At the DFT-LDA level, the (110) facet of Ag$_{4}$CuIn in P4/mmm, #123 (6.3 Å thick film) (remark: doubtful) shows a DOS within ~0.2 eV of E$_{F}$ of 0.472 states/eV per atom. According to mBEEF, MgGa$_{2}$ in P6$_{3}$/mmc, #194 has a DOS within ~0.2 eV of E$_{F}$ of 0.265 states/eV per atom. At the r2SCAN+rVV10 level, the (10-11) surface of FeNi6 in R-3 (12.3 Å film) shows a DOS within ~0.2 eV of E$_{F}$ of 0.987 states/eV per atom, a spin polarisation in the vicinity of the Fermi level of -69.47 % and a highest spin moment of any atom of 3.146 Bohr magnetons. According to WC, the (11$\bar{2}$0) facet of YScPd$_{2}$Ga$_{2}$ in P$\bar{3}$m1, #164 (6.6 Å thick film) has a DOS within ~0.2 eV of E$_{F}$ of 0.956 states/eV per atom. According to r2SCAN meta-GGA, the (100) surface of Ni3Sn2Sb in Cmcm (11.8 Å film) has a DOS within ~0.2 eV of E$_{F}$ of 0.599 states/eV per atom. According to GGA-PBEsol, a slab cut parallel to the (0001) plane of Ba (t ≈ 14 Å, outermost Ba atoms replaced with Eu) (remark: doubtful) has a DOS within ~0.2 eV of E$_{F}$ of 1.375 states/eV per atom. At the GGA-PBEsol level, the (10$\bar{1}$0) facet of ordered Zr$_{0.5}$Ti$_{0.5}$Mn$_{2}$ in P$\bar{3}$m1, #164 (8.3 Å thick film) shows a DOS within ~0.2 eV of E$_{F}$ of 1.351 states/eV per atom. According to HISS, CrIr$_{5}$ in P4/mmm, #123 has a DOS within ~0.2 eV of E$_{F}$ of 0.569 states/eV per atom. At the GGA-PBEsol level, the (010) facet of Pd$_{4}$CuSn in C2/m, #12 (12.9 Å thick film) (remark: doubtful) shows a DOS within ~0.2 eV of E$_{F}$ of 0.421 states/eV per atom. According to HSE06 hybrid DFT, the (11$\bar{2}$0) facet of TaTi$_{2}$SiC$_{4}$ in P3m1, #156 (8.2 Å thick film) has a DOS within ~0.2 eV of E$_{F}$ of 0.123 states/eV per atom. At the HSE06 hybrid DFT level, Mg2Pd3Sb in P-3m1 shows a DOS within ~0.2 eV of E$_{F}$ of 0.284 states/eV per atom. At the GGA-PBEsol level, the (100) facet of Rb$_{2}$NaHgF$_{6}$ in I4/m, #87 (9.2 Å thick film) shows a DOS within ~0.2 eV of E$_{F}$ of 0.938 states/eV per atom. At the MGGAC level, a slab cut parallel to the (0001) plane of CoNi$_{3}$Cu$_{2}$ (t ≈ 12 Å, outermost Ni atoms replaced with Pt) shows a DOS within ~0.2 eV of E$_{F}$ of 0.688 states/eV per atom and a highest spin moment of any atom of 2.027 Bohr magnetons. At the vdW-DF2 level, the (110) surface of Ti2CrZn in P4/mmm (8.7 Å film) shows a DOS within ~0.2 eV of E$_{F}$ of 1.354 states/eV per atom. According to r2SCAN+D3(BJ), the (001) facet of K$_{2}$IrO$_{4}$ in C2/m, #12 (11.6 Å thick film) has a DOS within ~0.2 eV of E$_{F}$ of 0.378 states/eV per atom, a spin polarisation in the vicinity of the Fermi level of 98.16 % and a highest spin moment of any atom of 0.402 Bohr magnetons. At the GGA-PBEsol level, the (11$\bar{2}$0) facet of VCo$_{2}$Si$_{3}$ in R3m, #160 (7.5 Å thick film) shows a DOS within ~0.2 eV of E$_{F}$ of 0.676 states/eV per atom.